SiC [F-43m, no. 216], As solute atom at an C lattice site, coherent TB on (111),, rotation twin, q = +1 by PBEsol on r²SCAN geometries (remark: not checked against measurements) → dopant segregation energy at the site closest to the fault plane, taken from the side of the polar fault with the lower dopant energy, negative values meaning segregation is favored 0.019 eV, minimum segregation energy over sites near the planar fault, for the side of the polar fault on which the defect has the lower energy, negative if bound to the fault -0.041 eV
GaN [P63mc, no. 186], S solute atom at an N lattice site near the I1 SF on (0001), defect charge of +1 by PBEsol on r²SCAN geometries (remark: not checked against measurements) → dopant segregation energy at the site closest to the fault plane, taken from the side of the polar fault with the lower dopant energy, negative values meaning segregation is favored 0.035 eV, minimum segregation energy over sites near the planar fault, for the side of the polar fault on which the defect has the lower energy, negative if bound to the fault -0.012 eV
C in place of one Ti atom 0.2 Å below the TiN(100) surface, C relaxes off the site by rev-vdW-DF2 (remark: this method missed its lab check on pure metals; a host atom moved far off its site; reference state: run without spin, though it may be magnetic) → energy of the impurity at this site relative to the same kind of site 4.2 Å deep (negative means more stable here) -1.81 eV
Ge [Fd-3m, no. 227], interstitial Ar atom at a coherent twin interface on the (111) plane, defect charge of 0 by PBEsol on rescaled r²SCAN geometries (VASP) (remark: not checked against measurements) → segregation energy at the lowest-energy site in the fault (negative = bound) -1.296 eV
Ir [Fm-3m], Bi on Ir's site at the intrinsic stacking fault on (111) by PBEsol on r²SCAN geometries (remark: not checked against measurements) → segregation energy at the site closest to the fault plane (negative = bound) -0.311 eV
Ru [P63/mmc, no. 194], Te solute atom at an Ru lattice site, coherent TB on (10-12), by r²SCAN (remark: not checked against measurements; the reference site may not be converged) → segregation energy at the smaller site in the fault plane (negative = bound) -0.502 eV